Computed values

According to HSE, a C dangling bond (backed by three C, a C on a Si site of the top layer) near the interface of SiO2 on the polar faces of 4H-SiC (model 4) (1.1 Å into the 4H-SiC from interface 1, the Si face, (0001), of 4H-SiC against SiO2) (remark: one site in one model; this method failed its lab check) has a Fermi level above the 4H-SiC VBM at which charge states +1 and 0 have equal formation energy of 1.48 eV, an EC − ε(+1/0) of 4H-SiC of 1.66 eV, a thermodynamic charge-state transition energy (+1/0) measured from the valence band top of amorphous SiO2 of 4.00 eV and an EC − Et (+1/0, a-SiO2) of 3.48 eV.